Computed values

compound  space group  case  experiment  method  remark  result
TiTaAl6  C2/m  -  -  PET-OMat-S (machine-learned potential)  -  volume 16 Å³/atom
SnSiC2  P3m1  -  -  GLLB-SC  -  electron effective mass 0.34 m_e
PdPtAu2  P-6m2  -  -  DFT-LDA  -  lattice constant a 2.770 Å; lattice constant c 9.390 Å; density 18.51 g/cm³; mean distance to the nearest neighbour 2.770 Å
Cd4S3Se  P3m1  -  -  PBE+D3(BJ)  -  hole mass (harmonic mean over directions) 0.341 m_e
Fe2Ge3  P-4c2  on the lattice of Ru2Ge3  -  DFT (r2SCAN)  -  magnetic moment 0.7 μB/atom
ZrTiO4  P-4m2  -  ZrTiO4 (orthorhombic, Pbcn): density = 5.06 g/cm³  DFT (PBEsol)  -  lattice constant a 3.483 Å; lattice constant c 5.146 Å; density 5.403 g/cm³; mean distance to the nearest neighbour 1.986 Å; shortest distance from Zr to its first shell of neighbours 2.015 Å; longest distance from Zr to its first shell of neighbours 2.015 Å
K2FeCoSe4  C2  -  -  DFT (PBEsol)  -  magnetic moment 0.1 μB/atom
IrHf2NbO8  Cmm2  -  -  MACE-MPA-0 (machine-learned potential)  without LO-TO splitting  highest zone-center phonon 700 cm-1
Sr2CaHf3O9  P4/mmm  -  -  r2SCAN+D3(BJ)-ATM  -  volume 14 Å³/atom
GaAlAs2  P3m1  -2.4% biaxial strain in the (0001) plane  -  DFT (PBEsol)  -  lowest optical phonon at the zone centre (negative if imaginary) 57.95 cm⁻¹
AlB3N3P  Cm  +2% biaxial strain in the (001) plane  -  GFN1-xTB (tight binding)  doubtful  hole mass (harmonic mean over directions) 0.502 m_e
Tl2CO  P3m1  -  -  LAK  doubtful: it includes the strain energy of another functional's geometry  formation energy 0.6 eV/atom